We ran PBEsol on AsIn4PSb2 [Cm, #8] and found that its distance from indium to the closest atom in its first coordination shell is 2.547 angstrom and its longest In bond length in the first coordination shell is 2.825 angstrom.